formula; space group; case; expt.; method; remark; result
tetragonal MgHfRh4Zn2; P4/mmm; neutral V_Mg, 32-atom cell; -; r2SCAN; -; average DOS within approximately ±0.4 eV of the Fermi level 0.467 states/eV per atom
orthorhombic LiTiNO; Pmmn; -; -; PBEsol; -; "a-axis lattice constant 2.947 Å; unit-cell edge length b 4.047 Å; c-axis lattice parameter 6.010 Å"
monoclinic AuCuSeS3; P21/m; -; -; PBEsol; -; calculated minimum direct band gap 0.830 eV
RbO8; P4/mmm; neutral O vacancy, 36-atom cell, O-rich; -; r2SCAN+D3(BJ); doubtful; E_form 1.26 eV
rhombohedral Sc4IrNi2; R-3m; neutral H_i, 28-atom cell, from the pure elements; -; HSE06; doubtful: it includes the strain energy of another functional's geometry; E_form -0.69 eV
monoclinic Pb3SSeTe; C2/m; -; -; r2SCAN; -; m_h* (harmonic average over directions) 0.158 m_0
hexagonal Y2Ir3Ga; P63/mmc; Si_Ga, 1 in 6; -; PBEsol; -; substitution energy -0.86 eV
orthorhombic Sc2S2Te; Immm; (010) surface plane, 7.6 Å film; -; HSE06; -; ionization energy 5.83 eV
orthorhombic YAgSe2; P212121; -; density = 5.79 g/cm³ (orthorhombic, AgErSe2 type, X-ray density); HSE06; -; "a-axis lattice constant 4.251 Å; unit-cell edge length b 6.851 Å; c-axis lattice parameter 13.76 Å; crystallographic density D_x 5.879 g/cc; ⟨d_NN⟩ 2.757 Å; closest atom–atom distance 2.718 Å"
tetragonal ScRuNiSi2; I-4m2; (100) surface plane, 7.7 Å film; -; r2SCAN; -; specific surface energy 2.24 J/m2
tetragonal BaBiS2F; P4/nmm; -; -; PBEsol; without LO-TO splitting; highest Γ-point phonon frequency 360 cm-1
tetragonal ScCo2In; P4/mmm; neutral Sc_In, 32-atom cell, from the pure elements; -; PET-OMat-S (machine-learned potential); -; E_form -0.54 eV
tetragonal Zr4PtGa; I422; Hf_Zr, 1 in 16; -; HSE06; doubtful: the cells may differ in a second way, such as a distortion that only some of them made, so their differences needn't come from the stated change; substitution energy 0.04 eV
tetragonal In4AlSb5; I-4m2; -; -; HSE06; -; "a-axis lattice constant 4.583 Å; c-axis lattice parameter 32.23 Å; crystallographic density D_x 5.373 g/cc; ⟨d_NN⟩ 2.789 Å; closest atom–atom distance 2.711 Å"
rhombohedral Ca4Pt2Pd; R-3m; -; -; r2SCAN; -; average volume per atom 24.0 A^3/atom
Ba2Nb5O9; P4/mmm; -; -; HISS; -; average DOS within approximately ±0.4 eV of the Fermi level 0.110 states/eV per atom
orthorhombic MgHg2S3; Cmc21; -; -; HSE06; -; E_f -0.69 eV/atom
tetragonal BaSr2Sc2O6; I4/mmm; (101) surface plane, 4.0 Å film; -; r2SCAN; -; EA 1.33 eV
pyrite-type SnO2; Pa-3; Mn_Sn, 1 in 16; -; HSE06; -; "a-axis lattice constant 5.062 Å; avg. dopant–NN distance (6 neighbors) 1.946 Å; relative change in volume per atom -1.475 %"
tetragonal WPtCu; P4/nmm; (100) surface plane, 6.9 Å film; -; HSE06; -; average DOS within approximately ±0.2 eV of the Fermi level 0.458 states/eV per atom
monoclinic Y2Cu2O5; C2/m; (100) surface plane, 11.5 Å film; -; r2SCAN; -; work function 4.86 eV
trigonal MgRhGa; P31m; neutral V_Rh (next to 6 Ga and 3 Mg), 27-atom cell; -; OFR2; -; average DOS within approximately ±0.4 eV of the Fermi level 0.393 states/eV per atom
tetragonal TaNb2Mo3; P4/mmm; -; -; r2SCAN+SOC; doubtful: it includes the strain energy of another functional's geometry; E_f -0.16 eV/atom
hexagonal ZrPo; P63/mmc; (10-10) surface plane, 9.8 Å film; -; BEEF-vdW; doubtful: it includes the strain energy of another functional's geometry; specific surface energy 0.62 J/m2